formula & case & theory & remark & result \\
\hline
elementary step RuO* → Ru* + O* on the (110) surface of RuAl with mixed Al/Ru termination & - & RPBE//rev-vdW-DF2 & this method puts whole depositions too far uphill & energy of reaction with all species adsorbed separately -0.16 eV \\
a-SiO₂ with F at an areal density of 4.1 × 10¹⁴ cm⁻² & etch step (*O)3SiF + HCl(g) → (*O)2SiClF + *OH (HCl breaking the Si-O back bond), site: Si, initial bonds: F 1.56 Å, O 1.61 Å, O 1.62 Å, O 1.64 Å, bond broken: 1.64 Å, cell area: 1.45 nm² & rev-vdW-DF2//r2SCAN+rVV10 & not checked against measurements; one patch of a glass that a learned potential made; one site of one small amorphous model; the surface is metastable, as it has a lower form & initial-state adsorption energy Ead (negative for binding) -0.26 eV; E(product) − E(separated reactants) -0.69 eV; product energy relative to the separated reactants at the best site found -0.76 eV \\